Within MACE-MPA-0 (machine-learned potential), Ir2ZnGa (space group P4/mmm, tetragonal) is found to have a shear modulus (Hill average) of 85.13 GPa, a Young's modulus (Hill average) of 227.0 GPa, an elastic constant C11 of 322.7 GPa, an elastic constant C12 of 186.8 GPa, an elastic constant C13 of 183.2 GPa and an elastic constant C33 of 292.9 GPa.
Within HISS, NaAgMgSiTe4 (space group I-4, tetragonal) is found to have a lowest optical phonon at the zone centre (negative if imaginary) of 30.12 cm⁻¹.